Simulation summary

When a nearest-neighbor Sn$_\text{Si}$–C$_\text{O}$ pair in α-quartz silica (P3$_2$21) (charge +1, spin 1/2, about C1 symmetry, nucleus: O with 2 Si at 1.62 Å, 3.04 Å from the atom with the most spin) is calculated with HSE06 (remark: this charge is never the stable one), the net p spin on the atom (in its PAW sphere) is 0.004 electrons. We ran HSE06 on S$_\text{O}$ in m-hafnium oxide (charge +1, spin 1/2, on the O site with 3 Hf at a mean 2.08 Å, about C1 symmetry, nucleus: O with 3 Hf at 2.06 to 2.23 Å and 1 S at 2.35 Å, 2.35 Å from the atom with the most spin) (remark: this charge is never the stable one) and found that its net p spin on the atom (in its PAW sphere) is 0.234 electrons. We ran HSE06 on a nearest-neighbor N$_\text{O}$–N$_\text{O}$ pair in alpha-alumina (charge +2, spin 1, about C1 symmetry, nucleus: N with 1 N at 1.28 Å and 3 Al at 2.01 to 2.12 Å, part of the defect, 1.28 Å from the atom with the most spin) and found that its net p spin on the atom (in its PAW sphere) is 0.525 electrons.